Computed values

TiN (Fm-3m), free-standing (100) slab, 0.21 nm thick,, 1 atomic layer, 300 K, current along [011] by DFT-r2SCAN (remark: not checked against measurements; magnetic here, unlike the bulk, perhaps spuriously; another spin state competes) -> ballistic conductance divided by width (G_b/W) 1.25 G₀/nm, G_ballistic/A 0.457 ×10¹⁵ S/m², ballistic conductance per unit area relative to bulk 0.363, CRTA conductivity divided by the bulk value at identical τ 0.238, majority-spin fraction of the ballistic conductance 77 %
reaction Co(Me-amd)* → Co* + Me-amd* on Si-terminated CoSi2(111), Me-amd: N,N'-dimethylacetamidinate by harmonic transition-state theory on rev-vdW-DF2 (remark: this method missed its lab check on barriers; no saddle was found on the path) -> log10 k_f(200 °C) in s⁻¹ 2.3, log10 k_f(300 °C) in s⁻¹ 4.2, log10 k_f(400 °C) in s⁻¹ 5.5, log₁₀(k_−1/s⁻¹), reverse step, per site with θ = 1 for each reacting adsorbate, T = 300 °C 7.3
alpha-Al2O3 (R-3c), interstitial carbon atom (C_{i}), charge +3, spin 1/2, about C1 symmetry, nucleus: O with 4 Al at 1.85 to 2.01 Å, 2.49 Å from the atom with the most spin by PBEsol on HSE06 geometries (remark: a lower, rearranged state exists) -> isotropic ¹⁷O hyperfine constant A_iso -12.9 MHz, A_dip(¹⁷O) (A∥ = A_iso + 2A_dip) -6.32 MHz, C_Q(¹⁷O) 2.20 MHz, Voronoi spin population of the atom 0.039 electrons
SiH2I2* → SiHI2* + H* on the Si-terminated TaSi2(10-12) surface by RPBE//rev-vdW-DF2 (remark: not checked against measurements) -> reaction energy E_rxn, non-interacting separate adsorbates -0.52 eV
gas-phase reaction Ru(acac)2(cod) + NH3 → Ru(NH2)(acac)(cod) + Hacac, acac: acetylacetonato, cod: 1,5-cyclooctadiene by ωB97M-V//PBE0-D3(BJ) (remark: not checked against measurements) -> enthalpy of reaction at 298 K 139.4 kJ/mol, Gibbs energy change on reaction at 298 K and 1 bar 122 kJ/mol, Gibbs energy change on reaction at 500 K and 1 bar 108 kJ/mol, Gibbs energy change on reaction at 700 K and 1 bar 93 kJ/mol
clean RuAl(110), N atom (bonded to 2 C and Zr, and to Ru of the surface; one of 2 alike) of intact adsorbed Zr(NMe2)4, coverage 1.00 per nm² by r2SCAN ΔSCF on r2SCAN+rVV10 geometries (remark: its lab check passed, but had no case like this) -> binding energy of the N 1s photoemission line (zero at the Fermi level, calibrated using one measured line) 398.43 eV
splitting of chemisorbed CH3CCHC(CH3)O into adsorbed CH3CCHCCH3 and an oxygen adatom on Al-terminated θ-CuAl2(001) by r2SCAN+rVV10//rev-vdW-DF2 (remark: not checked against measurements) -> reaction energy E_rxn, non-interacting separate adsorbates -1.27 eV
monoclinic HfO2, hydrogen on the oxygen site (H_{O}), threefold O site, charge +1, no free-carrier scattering, 1e20 defects/cm³, averaged over directions by HSE06 (partly with r2SCAN force constants) + T-matrix and Boltzmann transport (remark: the same calculation in r2SCAN missed its lab check on dopants that give free carriers; the defect's scattering is probably a little low; the host's anharmonic force constants fit less well than usual) -> κ_lat(200 K) 18.9 W/(m·K), κ_lat(400 K) 8.99 W/(m·K), κ_lat(600 K) 6.11 W/(m·K)
rutile TiO2 (P42/mnm), interstitial P by DFT-r2SCAN -> Q_Bader(P), q = +5 3.90 e
amorphous InGaZnO4 of low density (4.75 g/cm³), O atom (bonded to 1 In and 2 Ga; 2.50 Å from the defect) at an O vacancy holding one H (charge -1; as H on metal; the missing O was bonded to 1 In, 2 Ga and 1 Zn; nearest metals Ga at 1.9 Å, Ga at 2.2 Å, In at 2.3 Å, Ga at 2.9 Å and Zn at 3.0 Å) by LAK on r2SCAN geometries (remark: such values missed their lab check; a learned potential made the glass; metals trap two of the electrons, and in HSE06 such forms are almost never as stable as charge +1) -> ¹⁷O quadrupolar coupling constant C_Q 4.99 MHz
Ga2O3 in the amorphous state, O atom (bonded to 3 Ga; 2.84 Å from the defect) at interstitial H (charge +1; as a hydroxyl; nearest metals Ga at 2.4 Å, Ga at 2.5 Å, Ga at 3.0 Å, Ga at 3.3 Å and Ga at 3.4 Å) by HSE06 on r2SCAN geometries (remark: such values missed their lab check; a learned potential made the glass) -> ¹⁷O quadrupolar coupling constant C_Q 6.21 MHz
H/Si(110) surface, H-covered everywhere but the reaction site, reaction SiH3CH3(g) → SiH3* + CH3* (dissociative adsorption) at two bonded surface atoms (bare Si and bare Si), 1.25 nm² cell by transition-state theory on HSE06-D3(BJ)//r2SCAN+rVV10 with a ωB97M-V cluster correction (remark: r2SCAN+rVV10 missed its lab check on barriers) -> log10 of the reaction rate per free site in s⁻¹ from the gas at 1 Torr and 400 °C -5.2, log10 of the reaction rate per free site in s⁻¹ from the gas at 1 Torr and 600 °C -3.6, log10 of the reaction rate per free site in s⁻¹ from the gas at 1 Torr and 800 °C -2.6, log10 of the reaction rate per free site in s⁻¹ from the gas at 1 Torr and 1000 °C -1.9, log10 k (s⁻¹) for barrier crossing from the adsorbed state, 400 °C 2.0, log10 k (s⁻¹) for barrier crossing from the adsorbed state, 600 °C 4.3
rutile MgF2 (P42/mnm), interstitial oxygen atom (O_{i}), with the pure elements as reservoirs by rev-vdW-DF2 with HSE06 band edges (remark: a lower state may be missing; not checked against measurements) -> formation energy (E_F = E_g/2) 3.48 eV, lowest-formation-energy charge state at midgap 0.00 e
In-Ga-Zn oxide (amorphous, 1:1:4 metal atomic ratio), Zn atom (bonded to 4 O at 1.95 to 2.08 Å), defect-free, quenched sample 4 by LAK on r2SCAN geometries (remark: such values missed their lab check; a learned potential made the glass) -> nuclear quadrupole coupling constant C_Q of ⁶⁷Zn 17.0 MHz
one phosphorus atom substituting for nickel in the uppermost plane of the nickel-terminated (100) face of delta-Ni2Si, axes b < a < c by RPBE on rescaled rev-vdW-DF2 geometries (remark: the same calculation in rev-vdW-DF2 missed its lab check on pure metals; the clean slab may be magnetic; metastable, as the impurity lies lower away from the site) -> E_f(P_Ni) vs. PH3(g) − 3/2 H2(g) and FM solid Ni 0.00 eV
surface reaction NH3(ads) + Cl(ads) → NH2(ads) + HCl(ads) on Al/Rh-terminated RhAl(110) by optB88-vdW//rev-vdW-DF2 (remark: not checked against measurements) -> reaction energy E_rxn, non-interacting separate adsorbates 1.32 eV
normal Zn-O bond near the amorphous SiO2/amorphous InGaZnO4 interface (model 2), 0.1 Å into the amorphous SiO2 from interface 1, total charge 0, reaction: Zn-O + H2 → Zn-H + H-O by r2SCAN + transition-state theory with a kT/h prefactor (remark: one path at one site in one model; may include a change elsewhere in the stack; not checked against measurements) -> log10 of the zero-point-energy-corrected forward reaction frequency in Hz (s⁻¹) at 125 °C -5.5, log10 of the zero-point-energy-corrected forward reaction frequency in Hz (s⁻¹) at 400 °C 2.3, log10 k_r (s⁻¹, ZPE-corrected, T = 125 °C) -1.7, log10 k_r (s⁻¹, ZPE-corrected, T = 400 °C) 4.5
the reaction Al(CH3)2I* → Al(CH3)I* + CH3* on Mo(110) by harmonic transition-state theory on r2SCAN+rVV10//rev-vdW-DF2 (remark: the same calculation in rev-vdW-DF2 missed its lab check on barriers; an adsorbate has partly split; a pose with a barely broken bond is lower; no saddle was found on the path; a reactant or product has no intact minimum; further bonds break past the saddle) -> log₁₀(k_−1/s⁻¹), reverse step, per site with θ = 1 for each reacting adsorbate, T = 300 °C -11.2
the gas-phase dissociative ionization e⁻ + GeH3(vinyl) → GeH2(vinyl) + H⁺ + 2 e⁻ by ωB97M-V//ωB97X-D3(BJ) (remark: not checked against measurements) -> thermochemical threshold at 0 K 16.94 eV
amorphous In-Ga oxide (In:Ga = 1:1), O atom (neighbours Ga at 1.89 Å (which has 5 O), In at 2.02 Å (6 O), In at 2.19 Å (5 O)), defect-free, quenched sample 1, 1 eV broadening, energy scale calibrated to ZnO's measured peak by r2SCAN with half a core hole (remark: not checked against measurements; a learned potential made the glass) -> O K-edge absorption intensity at the top of peak 1 of 3 (as a cross section) 0.98 Mb, maximum cross-section σ_max of O K-edge absorption peak 2 of 3 0.73 Mb, O K-edge XAS peak height (absolute cross section, 3rd of 3 peaks) 0.82 Mb
AlAs (F-43m), in tension along [100], other stresses relaxed by DFT-r2SCAN -> strain energy at 30% tensile strain 553.3 meV per atom, strain energy at 32.5% tensile strain 636.8 meV per atom, strain energy at 35% tensile strain 720.4 meV per atom, strain energy at 37.5% tensile strain 802.0 meV per atom
polar Pca2₁ HfO2 with cation-site Sc and anion-site F fractions of 12.5% and 6.25% respectively, stress-free, one quasi-random Hf28Sc4O60F4 cell, single domain, axis 1 the long one and 3 along the polarization as counted from fluorite by DFT-HSE06 (remark: not checked against measurements) -> piezoelectric coefficient d33 -1.3 pm/V, piezoelectric coefficient d31 -4.0 pm/V, piezoelectric coefficient d32 -1.7 pm/V, piezoelectric coefficient d15 -4.2 pm/V, piezoelectric coefficient d24 4.5 pm/V, piezoelectric strain coefficient d33,f of a laterally clamped film, along c -2.78 pm/V
In-Ga-Zn oxide (amorphous, 1:3:2 metal atomic ratio), Zn atom (bonded to 4 O; 2.77 Å from the defect) at an O vacancy holding one H (charge -1; as H on metal; the missing O was bonded to 1 Ga and 3 Zn; nearest metals Ga at 1.6 Å, Zn at 1.6 Å, Ga at 2.0 Å, Ga at 3.2 Å and Ga at 3.3 Å) by LAK on r2SCAN geometries (remark: such values missed their lab check; a learned potential made the glass; it may ionize in a larger cell; metals trap two of the electrons, and in HSE06 such forms are almost never as stable as charge +1) -> nuclear quadrupole coupling constant C_Q of ⁶⁷Zn -22.2 MHz
reaction IrCp(CO)2* → IrCp(CO)* + CO* on Ir(211) by harmonic transition-state theory on r2SCAN+rVV10//rev-vdW-DF2 (remark: the same calculation in rev-vdW-DF2 missed its lab check on barriers; it probably has a faster way to split) -> log₁₀(k_−1/s⁻¹), reverse step, per site with θ = 1 for each reacting adsorbate, T = 300 °C 5.0, log10 of the probability of reaction per surface impingement from the gas at 300 °C 0.0
In-Ga-Zn oxide (amorphous, 5:1:6 metal atomic ratio), Zn atom (bonded to 4 O; 2.51 Å from the defect) at interstitial H (charge +1; as a hydroxyl; nearest metals Zn at 2.5 Å, Zn at 2.6 Å, In at 2.6 Å, In at 2.6 Å and In at 2.8 Å) by DFT-r2SCAN (remark: not checked against measurements; a learned potential made the glass; without the cell's charged background, about 0.2 eV higher per unit of positive charge; with the core hole its sign may differ) -> initial-state ΔBE(Zn 1s) vs. the Zn mean in the defect-free film 0.04 eV, change in the atom's initial-state Zn 1s binding energy on introducing the defect 0.19 eV
Al(CH3CH(CH2)CH3)2(acac) adsorbed on the Al/Co-terminated CoAl(110) surface, acac: acetylacetonate by RPBE//rev-vdW-DF2 (remark: the same calculation in rev-vdW-DF2 missed its lab check) -> adsorbate binding energy (negative = attractive) 0.73 eV, formation energy referenced to solid Al and gas-phase CH4, H2O and H2 11.65 eV
wurtzite GaN containing 33.3 at.% gadolinium relative to total cations, (0001) film at 0% biaxial strain, one quasi-random Ga32Gd16N48 cell by DFT-r2SCAN (remark: not checked against measurements) -> electromechanical coupling factor kt² 7.2 %
isolated He⁰–In⁰ atom pair, lowest electronic state found by scalar-relativistic r2SCAN -> highest occupied orbital eigenvalue ε_H at 1.3 Å -3.41 eV, highest occupied orbital eigenvalue ε_H at 1.4 Å -3.32 eV, highest occupied orbital eigenvalue ε_H at 1.5 Å -3.24 eV, highest occupied orbital eigenvalue ε_H at 1.6 Å -3.18 eV, highest occupied orbital eigenvalue ε_H at 1.8 Å -3.10 eV, highest occupied orbital eigenvalue ε_H at 2 Å -3.05 eV
MoSi2-type Ti2Zn, r2SCAN structure by LAK + Boltzmann transport with a constant mean free path (remark: the same calculation in r2SCAN missed its lab check) -> weak-field ordinary Hall coefficient at 295 K with the magnetic field along the a axis -0.649 ×10⁻¹⁰ m³/C, ordinary Hall resistivity per unit field ρ_H/B at 295 K for weak B along c (negative for electron-like conduction) -0.726 ×10⁻¹⁰ m³/C, directional mean of the ordinary Hall coefficient for ω_cτ ≪ 1 at 295 K (R_H < 0 for electrons) -0.675 ×10⁻¹⁰ m³/C
4H-SiC (P63mc), Pd on Si's site, 4H polytype, hexagonal (h) Si site, charge -1, 3 unpaired electrons, no free-carrier scattering, 1e20 defects/cm³ by HSE06 (partly with r2SCAN force constants) + T-matrix and Boltzmann transport (remark: the same calculation in r2SCAN missed its lab check on dopants that give free carriers; the defect's scattering is probably a little low; leaves out scattering by the defect's spin or reorientation; from a small supercell, whose images affect the defect strongly) -> ⟨τ_ph-def⁻¹⟩ at 2 THz (IFC perturbation only) 0.10 ns⁻¹, ⟨τ_ph-def⁻¹⟩ at 3 THz (IFC perturbation only) 0.59 ns⁻¹, ⟨τ_ph-def⁻¹⟩ at 4 THz (IFC perturbation only) 2.3 ns⁻¹, ⟨τ_ph-def⁻¹⟩ at 6 THz (IFC perturbation only) 39 ns⁻¹, ⟨τ_ph-def⁻¹⟩ at 8 THz (IFC perturbation only) 140 ns⁻¹, ⟨τ_ph-def⁻¹⟩ at 12 THz (IFC perturbation only) 88 ns⁻¹
amorphous gallium zinc oxide with an atomic Ga:Zn ratio of 5:1, Zn atom (bonded to 4 O; to 5 O without the defect; 2.69 Å from the defect) at an O vacancy (charge +2; the missing O was bonded to 2 Ga and 2 Zn; nearest metals Ga at 2.2 Å, Ga at 2.4 Å, Zn at 2.5 Å, Zn at 2.7 Å and Ga at 3.0 Å) by DFT-r2SCAN (remark: not checked against measurements; a learned potential made the glass; includes a lasting rearrangement of the glass; without the cell's charged background, about 0.2 eV higher per unit of positive charge; with the core hole its sign may differ) -> initial-state ΔBE(Zn 1s) vs. the Zn mean in the defect-free film 0.54 eV, change in the atom's initial-state Zn 1s binding energy on introducing the defect 0.52 eV
rutile TiO2 supercell (8 formula units) with 1 Si substituting for Ti, (101) film clamped to the lattice of SnO2, space group P1, the ideal rutile cell's axes, single domain at 0 K and fixed strain by DFT-PBEsol (remark: the same calculation in r2SCAN+rVV10 missed its lab check; the cell is polar, so this may be a frozen ferroelectric's response; undoped rutile TiO2 comes out much too soft) -> out-of-plane dielectric constant between fields of ±1 MV/cm 51.5, out-of-plane polarization change ΔP_⊥ under a field of 1 MV/cm applied in the stiffer sense 4.47 μC/cm2, energy-storage density W at 1 MV/cm normal to the film in the stiffer sense 2.22 J/cm³